Simulation summary

Formula; Space group; System; Method; Remark; Result
monoclinic HfO2; P21/c; Sn on Hf's site next to interstitial H, net spin 0 μB at charge -1 and 1 μB at charge -2, in a metastable form at charge -2; HISS; "one charge is never the lowest (negative U); the pair isn't bound at some charges; from an extrapolated curve; such barriers missed their lab check, and real ones can be far lower"; nonradiative electron capture barrier in the Marcus approximation, charge state -1 before capture 0.12 eV
α-Al₂O₃; R-3c, no. 167; Hg replacing Al (Hg_Al), total magnetic moment 1 μB for q = 0 and 0 μB for q = -1; HSE; "the carrier changes its orbital on the way; such barriers missed their lab check, and real ones can be far lower"; nonradiative hole capture barrier in the Marcus approximation, charge state -1 before capture 0.10 eV
HfZrO₄; Pc, no. 7; oxygen divacancy (V_O–V_O), Hf2Zr1-coordinated O site (⟨d⟩ 2.11 Å) and Hf2Zr2-coordinated O site (⟨d⟩ 2.19 Å), net magnetization 1 μB at charge +3, 0 μB at charge +2, charge +3 in a metastable form; DD-r²SCAN; "one charge is never the lowest (negative U); the pair isn't bound at some charges; such barriers missed their lab check, and real ones can be far lower"; nonradiative electron capture barrier in the Marcus approximation, charge state +3 before capture 0.45 eV
diamond cubic Si; Fd-3m; Bi on Si's site next to Bi on Si's site, net spin 0 μB at charge +2 and 1 μB at charge +1; r²SCAN; "one charge is never the lowest (negative U); the pair isn't bound at some charges; depends on the cell's size; such barriers missed their lab check, and real ones can be far lower"; nonradiative electron capture barrier in the Marcus approximation, charge state +2 before capture 1.94 eV
alpha-quartz SiO₂; -; Ga–Zr defect pair (Ga_Si–Zr_Si), spin state with total moment 2 μB for defect charge +1 and 1 μB for defect charge 0, metastable form of the defect at charge 0; HISS; "it has rearranged away from the named sites; the same atoms are lower as another defect; the carrier changes its orbital on the way; one vibration describes it poorly; from an extrapolated curve; such barriers missed their lab check, and real ones can be far lower"; "nonradiative electron capture barrier in the Marcus approximation, charge state +1 before capture 2.18 eV; classical hole capture barrier at charge 0 from the configuration coordinate diagram 1.62 eV; nonradiative hole capture barrier in the Marcus approximation, charge state 0 before capture 0.26 eV"
4H-SiC; P63mc; interstitial H next to interstitial O, net spin 1 μB at charge 0 and 0 μB at charge -1, in a metastable form at charge -1; r²SCAN; "one charge is never the lowest (negative U); one charge would lose its carrier to a band; from an extrapolated curve; such barriers missed their lab check, and real ones can be far lower"; "nonradiative electron capture barrier in the Marcus approximation, charge state 0 before capture 0.20 eV; nonradiative hole capture barrier in the Marcus approximation, charge state -1 before capture 2.44 eV"
bixbyite In₂O₃; Ia-3, no. 206; C replacing O (C_O), spin state with total moment 1 μB for defect charge +5 and 0 μB for defect charge +4, metastable form of the defect at charge +4; HISS; "it has rearranged away from the named sites; one charge is never the lowest (negative U); the same atoms are lower as another defect; an unsure charge correction; the host also self-traps holes; from an extrapolated curve; such barriers missed their lab check, and real ones can be far lower"; nonradiative hole capture barrier in the Marcus approximation, charge state +4 before capture 0.46 eV
beta-Si₃N₄; -; O–H defect pair (O_N–Hᵢ), N site type: 3 × Si at mean 1.74 Å, spin polarization 0 μB at q = -2 and 1 μB at q = -3, metastable minimum used for q = -2; HSE; "it has rearranged away from the named sites; one charge is never the lowest (negative U); the pair isn't bound at some charges; from an extrapolated curve; such barriers missed their lab check, and real ones can be far lower"; nonradiative electron capture barrier in the Marcus approximation, charge state -2 before capture 0.22 eV
wurtzite GaN; -; B–Fe defect pair (B_Ga–Fe_Ga), total magnetic moment 4 μB for q = +1 and 5 μB for q = 0; r²SCAN; "may be a broken-symmetry spin state; from an extrapolated curve; such barriers missed their lab check, and real ones can be far lower"; "nonradiative electron capture barrier in the Marcus approximation, charge state +1 before capture 0.68 eV; classical hole capture barrier at charge 0 from the configuration coordinate diagram 0.23 eV; nonradiative hole capture barrier in the Marcus approximation, charge state 0 before capture 0.17 eV"